Computed values

- ordered Zr0.5Ti0.5As [#186]: phonons alone in r2SCAN, at 300 K r2SCAN electron mean free path at 300 K, including any spin-orbit correction 6.6 nm, phonon-limited electrical resistivity at 300 K 41.79 μΩ-cm
- Pt7Sn intermetallic [#225]: the Boltzmann equation for a metal (on r2SCAN's electron-phonon coupling, with PBEsol's spin-orbit correction) r2SCAN electron mean free path at 300 K, including any spin-orbit correction 3.8 nm, intrinsic (phonon-limited) resistivity ρ_e-ph at T = 300 K (r²SCAN plus SOC correction, if any) 33.30 μΩ-cm, 300 K resistivity of 8-nm-wide square nanowires from r2SCAN, corrected for spin-orbit interaction where applicable 44.6 μΩ-cm, electron transport relaxation time τ_tr at 300 K (Drude model, r2SCAN, incl. any SOC correction) 10.0 fs, resistivity anisotropy ρ_max/ρ_min (r2SCAN, with any spin-orbit correction) 1.00, phonon-limited resistivity at 300 K along the most conductive direction (r2SCAN, with any spin-orbit correction) 33.30 μΩ-cm
- Y5In2O2 (yttrium indium oxide) [#74]: phonons alone in r2SCAN, at 300 K r2SCAN electron mean free path at 300 K, including any spin-orbit correction 3.7 nm, phonon-limited electrical resistivity at 300 K 110.86 μΩ-cm
- PrPd4Ag intermetallic [#216]: phonons alone in r2SCAN, at 300 K r2SCAN electron mean free path at 300 K, including any spin-orbit correction 5.2 nm, phonon-limited electrical resistivity at 300 K 26.18 μΩ-cm
- Sc3GeS2 [#71]: phonons alone in r2SCAN, at 300 K r2SCAN electron mean free path at 300 K, including any spin-orbit correction 10.4 nm, phonon-limited electrical resistivity at 300 K 18.67 μΩ-cm
- Zr2BN [#63]: phonons alone in r2SCAN, at 300 K r2SCAN electron mean free path at 300 K, including any spin-orbit correction 7.0 nm, intrinsic (phonon-limited) resistivity ρ_e-ph at T = 300 K (r²SCAN plus SOC correction, if any) 31.73 μΩ-cm
- ordered ScSe0.25S0.75 [#65]: phonons alone in r2SCAN, at 300 K r2SCAN electron mean free path at 300 K, including any spin-orbit correction 3.8 nm, intrinsic (phonon-limited) resistivity ρ_e-ph at T = 300 K (r²SCAN plus SOC correction, if any) 43.00 μΩ-cm
- LaPd5 intermetallic [#65]: phonons alone in r2SCAN, at 300 K r2SCAN electron mean free path at 300 K, including any spin-orbit correction 19.7 nm, intrinsic (phonon-limited) resistivity ρ_e-ph at T = 300 K (r²SCAN plus SOC correction, if any) 11.27 μΩ-cm
- Ti2InN [P63/mmc]: phonons alone in r2SCAN, at 300 K r2SCAN electron mean free path at 300 K, including any spin-orbit correction 6.5 nm, phonon-limited electrical resistivity at 300 K 33.76 μΩ-cm
- Y3Mg2Os [Cmmm]: the Boltzmann equation for a metal (on r2SCAN's electron-phonon coupling, with PBEsol's spin-orbit correction) r2SCAN electron mean free path at 300 K, including any spin-orbit correction 10.0 nm, phonon-limited electrical resistivity at 300 K 38.04 μΩ-cm, 300 K resistivity of 8-nm-wide square nanowires from r2SCAN, corrected for spin-orbit interaction where applicable 49.7 μΩ-cm, electron transport relaxation time τ_tr at 300 K (Drude model, r2SCAN, incl. any SOC correction) 23.9 fs, resistivity anisotropy ρ_max/ρ_min (r2SCAN, with any spin-orbit correction) 1.59, phonon-limited resistivity at 300 K along the most conductive direction (r2SCAN, with any spin-orbit correction) 30.14 μΩ-cm
- Zr2PbC MAX phase: the Boltzmann equation for a metal (on r2SCAN's electron-phonon coupling, with PBEsol's spin-orbit correction) r2SCAN electron mean free path at 300 K, including any spin-orbit correction 7.1 nm, phonon-limited electrical resistivity at 300 K 21.66 μΩ-cm, 300 K resistivity of 8-nm-wide square nanowires from r2SCAN, corrected for spin-orbit interaction where applicable 25.3 μΩ-cm, electron transport relaxation time τ_tr at 300 K (Drude model, r2SCAN, incl. any SOC correction) 10.3 fs, resistivity anisotropy ρ_max/ρ_min (r2SCAN, with any spin-orbit correction) 4.75, phonon-limited resistivity at 300 K along the most conductive direction (r2SCAN, with any spin-orbit correction) 15.96 μΩ-cm
- Zr3ZnC [Cmcm]: phonons alone in r2SCAN, at 300 K r2SCAN electron mean free path at 300 K, including any spin-orbit correction 3.2 nm, intrinsic (phonon-limited) resistivity ρ_e-ph at T = 300 K (r²SCAN plus SOC correction, if any) 60.91 μΩ-cm
- Sc3HfN4 [Cmmm]: the Boltzmann equation for a metal (on r2SCAN's electron-phonon coupling, with PBEsol's spin-orbit correction) r2SCAN electron mean free path at 300 K, including any spin-orbit correction 17.1 nm, intrinsic (phonon-limited) resistivity ρ_e-ph at T = 300 K (r²SCAN plus SOC correction, if any) 10.18 μΩ-cm, 300 K resistivity of 8-nm-wide square nanowires from r2SCAN, corrected for spin-orbit interaction where applicable 24.9 μΩ-cm, electron transport relaxation time τ_tr at 300 K (Drude model, r2SCAN, incl. any SOC correction) 18.0 fs, ρ_max/ρ_min over crystal directions 1.03, intrinsic (phonon-limited) resistivity along the easy transport direction at 300 K 10.08 μΩ-cm
- La3MgO (lanthanum magnesium oxide) [#221]: phonons alone in r2SCAN, at 300 K r2SCAN electron mean free path at 300 K, including any spin-orbit correction 5.4 nm, intrinsic (phonon-limited) resistivity ρ_e-ph at T = 300 K (r²SCAN plus SOC correction, if any) 26.02 μΩ-cm
- Zr4BN2 [#63]: phonons alone in r2SCAN, at 300 K r2SCAN electron mean free path at 300 K, including any spin-orbit correction 5.6 nm, phonon-limited electrical resistivity at 300 K 48.76 μΩ-cm
- Sc4ZrN4 [I4/m]: phonons alone in r2SCAN, at 300 K r2SCAN electron mean free path at 300 K, including any spin-orbit correction 8.7 nm, intrinsic (phonon-limited) resistivity ρ_e-ph at T = 300 K (r²SCAN plus SOC correction, if any) 27.09 μΩ-cm
- CaAg2Si2 (calcium silver silicide) [#139]: phonons alone in r2SCAN, at 300 K r2SCAN electron mean free path at 300 K, including any spin-orbit correction 17.1 nm, phonon-limited electrical resistivity at 300 K 9.00 μΩ-cm
- HfPd5 intermetallic [#65]: the Boltzmann equation for a metal (on r2SCAN's electron-phonon coupling, with PBEsol's spin-orbit correction) r2SCAN electron mean free path at 300 K, including any spin-orbit correction 27.8 nm, intrinsic (phonon-limited) resistivity ρ_e-ph at T = 300 K (r²SCAN plus SOC correction, if any) 6.93 μΩ-cm, 300 K resistivity of 8-nm-wide square nanowires from r2SCAN, corrected for spin-orbit interaction where applicable 27.9 μΩ-cm, electron transport relaxation time τ_tr at 300 K (Drude model, r2SCAN, incl. any SOC correction) 41.0 fs, ρ_max/ρ_min over crystal directions 1.52, intrinsic (phonon-limited) resistivity along the easy transport direction at 300 K 6.04 μΩ-cm
- FeB-type zirconium monogermanide: phonons alone in r2SCAN, at 300 K r2SCAN electron mean free path at 300 K, including any spin-orbit correction 17.0 nm, intrinsic (phonon-limited) resistivity ρ_e-ph at T = 300 K (r²SCAN plus SOC correction, if any) 27.09 μΩ-cm
- TaW3 intermetallic [#71]: the Boltzmann equation for a metal (on r2SCAN's electron-phonon coupling, with PBEsol's spin-orbit correction) r2SCAN electron mean free path at 300 K, including any spin-orbit correction 25.6 nm, intrinsic (phonon-limited) resistivity ρ_e-ph at T = 300 K (r²SCAN plus SOC correction, if any) 5.02 μΩ-cm, 300 K resistivity of 8-nm-wide square nanowires from r2SCAN, corrected for spin-orbit interaction where applicable 19.7 μΩ-cm, Drude relaxation time at 300 K 25.8 fs, resistivity anisotropy ρ_max/ρ_min (r2SCAN, with any spin-orbit correction) 1.10, phonon-limited resistivity at 300 K along the most conductive direction (r2SCAN, with any spin-orbit correction) 4.83 μΩ-cm
- Zr5CdPb3 intermetallic [#193]: the Boltzmann equation for a metal (on r2SCAN's electron-phonon coupling, with PBEsol's spin-orbit correction) r2SCAN electron mean free path at 300 K, including any spin-orbit correction 2.7 nm, intrinsic (phonon-limited) resistivity ρ_e-ph at T = 300 K (r²SCAN plus SOC correction, if any) 95.58 μΩ-cm, 300 K resistivity of 8-nm-wide square nanowires from r2SCAN, corrected for spin-orbit interaction where applicable 51.4 μΩ-cm, electron transport relaxation time τ_tr at 300 K (Drude model, r2SCAN, incl. any SOC correction) 8.1 fs, ρ_max/ρ_min over crystal directions 4.79, intrinsic (phonon-limited) resistivity along the easy transport direction at 300 K 45.15 μΩ-cm
- Tc2N (technetium nitride) [#194]: phonons alone in r2SCAN, at 300 K r2SCAN electron mean free path at 300 K, including any spin-orbit correction 4.3 nm, intrinsic (phonon-limited) resistivity ρ_e-ph at T = 300 K (r²SCAN plus SOC correction, if any) 25.30 μΩ-cm
- Ca3Ni6RuB2 [R-3m]: phonons alone in r2SCAN, at 300 K r2SCAN electron mean free path at 300 K, including any spin-orbit correction 3.5 nm, intrinsic (phonon-limited) resistivity ρ_e-ph at T = 300 K (r²SCAN plus SOC correction, if any) 46.50 μΩ-cm
- RbIn2As2 (rubidium indium arsenide) [#12]: phonons alone in r2SCAN, at 300 K r2SCAN electron mean free path at 300 K, including any spin-orbit correction 7.0 nm, phonon-limited electrical resistivity at 300 K 64.01 μΩ-cm